Formula	Symmetry	Functional	Result
Sc2Mg2Hf	I4/mmm, #139	DFT (r2SCAN)	Sc 3d projected DOS at the Fermi level (states/eV per Sc atom) 1.01; Hf 5d projected DOS at the Fermi level (states/eV per Hf atom) 0.84
SrLaRhO4	I4mm	hybrid DFT (HSE06)	calculated bandgap 1.51 eV